Computed values

formula	symmetry	system	theory	computed offset of the absorption edge above E_g [eV]	150 nm refractive index	150 nm birefringence
Mg₆GeO₈	Fm3̄m, cubic	gap: G0W0, wavelength: 150, thickness: 500	an independent-particle absorption spectrum (r2SCAN, shifted to G0W0's gap)	0.00	1.95	0.000